DFT results

formula	case	theory	remark	quadrupole coupling C_Q of ¹⁷O [MHz]	field-gradient asymmetry η
low-density amorphous InGaZnO4 (4.75 g/cm³)	O atom (bonded to 2 In and 1 Ga; 2.79 Å from the defect) at interstitial H (charge -1; as H on metal; nearest metals In at 1.8 Å, Ga at 3.0 Å, Ga at 3.0 Å, In at 3.0 Å and Zn at 3.1 Å)	DFT (r2SCAN)	such values missed their lab check; a learned potential made the glass; usually not the lowest form at this charge	-3.21	0.88